First-principles data

Calculations on orthorhombic RuBiPb (Fdd2, #43) with PET-MAD-S 1.6 (machine-learned potential) (remark: doubtful: the cell and its end members may not have kept one structure) yield a ΔE_mix vs. Pnnm RuBi2 and Pnnm RuPb2 of 38.43 meV per atom.